Simulation summary

Within PET-OMat-S (machine-learned potential), BaAs3 (C2/m) is found to have a bulk modulus of 34 GPa.
InNi2Te (Pbcm) was studied in HSE06, where its density of states within about 0.4 eV of the Fermi level equals 0.430 states/eV per atom.